clean p(2×2)-reconstructed Si0.5Ge0.5(100) surface with asymmetric dimers, surface Si atom (bonded to Si and Ge, and to O of the adsorbate; 0.7 Å below the adsorbate-free surface's top heavy atom) beside reacted N2O (split into N2 (with no bond to the surface) and O (on Si)), adsorbed at a surface density of 0.82 × 10¹⁴ per cm²; HSE06 ΔSCF on r2SCAN+rVV10 geometries (remark: one random arrangement of the alloy; other products may be lower; less sure, as electrons probably drifted into a level that the hole pulls down); E_B(Si 2p3/2) (adsorbate-free surface E_vac = 0, calibrated to one experimental line): 105.46 eV; E_B(Si 2p3/2) − E_B(substrate Si 2p3/2): 1.24 eV
OH/H-terminated Si(100)-(2×1) (one of each per dimer, all OH on the same side of the dimer row), surface Si atom (bonded to O and 2 Si, and to I of the adsorbate; 0.8 Å below the adsorbate-free surface's top heavy atom) beside reacted HI (split into I (on Si) and H (on Si)), adsorbed at a surface density of 0.85 × 10¹⁴ per cm²; r2SCAN ΔSCF on r2SCAN+rVV10 geometries (remark: its lab check passed, but had no case like this; the surface is metastable, as it has a lower form; other products may be lower); E_B(Si 2p3/2) (adsorbate-free surface E_vac = 0, calibrated to one experimental line): 105.28 eV; E_B(Si 2p3/2) − E_B(substrate Si 2p3/2): 1.71 eV; ΔBE_initial(Si 2p3/2) vs. substrate peak: 1.27 eV; final-state component of the Si 2p3/2 CLS (referenced to the substrate line): 0.44 eV
β-Si3N4(0001) with 6.0 NH2 and 6.0 NH per nm², Si atom (in Cl5H5HfN3Si2; bonded to 3 Cl and Si) of the adsorbed product of the step Hf-N-H* + Si2Cl6 → Hf-N-Si(SiCl3)Cl2* + HCl (earlier: HfCl4 binds at N-H and loses Cl as HCl, then NH3 replaces the grafted group's Cl with NH2, releasing HCl (three times); SiCl3 = trichlorosilyl), coverage 0.67 per nm²; r2SCAN ΔSCF on r2SCAN+rVV10 geometries (remark: its lab check passed, but had no case like this; the product may have lower forms); E_B(Si 2p3/2) (adsorbate-free surface E_vac = 0, calibrated to one experimental line): 105.93 eV; E_B(Si 2p3/2) − E_B(substrate Si 2p3/2): 1.26 eV; ΔBE_initial(Si 2p3/2) vs. substrate peak: 1.31 eV; final-state component of the Si 2p3/2 CLS (referenced to the substrate line): -0.05 eV